Calculated properties

When a neutral missing Ti atom (v$_\text{Ti}$) (12-fold site) in Ti$_{2}$As (space group P31m, no. 157) (supercell of 54 atoms) is calculated with DFT (PBEsol), the electronic density of states near the Fermi level (within about 0.4 eV) is 0.780 states/eV per atom.